When Sr2CaPbTe4 (P2/m) is calculated with HSE, the lowest zone-centre optic mode frequency (negative when imaginary) is 40.99 cm-1.
When Sr<sub>4</sub>SiGeO<sub>8</sub> (F222, no. 22) is calculated with r²SCAN, the lowest zone-centre optic mode frequency (negative when imaginary) is 69.01 cm-1.
When Hf<sub>2</sub>InC MAX phase (P6<sub>3</sub>/mmc, no. 194) is calculated with SevenNet-0 (machine-learned potential), the lowest zone-centre optic mode frequency (negative when imaginary) is 32.20 cm-1.
We ran GGA-PBEsol on CdHfAs2 (R-3m) (on the lattice of MgHfAs2) and found that its lowest zone-centre optic mode frequency (negative when imaginary) is 77.38 cm-1.
When AgGaTe<sub>2</sub> (I-42d, no. 122) is calculated with PET-OMat-S (machine-learned potential), the lowest zone-centre optic mode frequency (negative when imaginary) is 28.57 cm-1.
We ran MACE-MPA-0 (machine-learned potential) on RuNi<sub>3</sub>Al<sub>4</sub> (P4/mmm, no. 123) and found that its lowest zone-centre optic mode frequency (negative when imaginary) is 99.76 cm-1.
We ran HSE on HfTiSi (I4/mmm, no. 139) and found that its lowest zone-centre optic mode frequency (negative when imaginary) is 107.7 cm-1.
We ran r²SCAN on AsNO (Cc) (on the lattice of PNO) and found that its lowest zone-centre optic mode frequency (negative when imaginary) is 228.1 cm-1.